- OsSi in Pm-3m, free-standing 1.91 nm thick (100) film, 13 atomic layers, both faces Si-terminated, 300 K, current along [010], by projection on atomic spheres: r2SCAN (remark: magnetic here, unlike the bulk, perhaps spuriously; functionals differ widely on its moments; another spin state competes) layer-resolved ballistic conductance fraction (layer 1 from the top, Si plane) 10.1 %, layer-resolved ballistic conductance fraction (layer 2 from the top, Os plane) 15.6 %, layer-resolved ballistic conductance fraction (layer 3 from the top, Si plane) 2.8 %, layer-resolved ballistic conductance fraction (layer 4 from the top, Os plane) 10.0 %, layer-resolved ballistic conductance fraction (layer 5 from the top, Si plane) 2.8 %, layer-resolved ballistic conductance fraction (layer 6 from the top, Os plane) 7.6 %